DFT results

When SnCuY2 in P4/mmm is calculated with DFT-PBEsol, the ⟨ρλ⟩ (orientational average) is 15.16 10⁻¹⁶ Ω m², the resistivity–mean free path product in the basal plane is 13.99 10⁻¹⁶ Ω m², the product of resistivity and electron mean free path along the c direction is 18.20 10⁻¹⁶ Ω m², the Voigt-Reuss-Hill Poisson ratio ν_VRH is 0.326, the longitudinal wave speed cL in a polycrystal is 4.121 km s⁻¹ and the isotropic aggregate VS is 2.095 km s⁻¹. When TaZnGaAl in I-4m2 is calculated with DFT-PBEsol, the ⟨ρλ⟩ (orientational average) is 15.18 10⁻¹⁶ Ω m², the resistivity–mean free path product in the basal plane is 15.93 10⁻¹⁶ Ω m², the product of resistivity and electron mean free path along the c direction is 13.88 10⁻¹⁶ Ω m², the Voigt-Reuss-Hill Poisson ratio ν_VRH is 0.233, the longitudinal wave speed cL in a polycrystal is 5.244 km s⁻¹ and the isotropic aggregate VS is 3.094 km s⁻¹.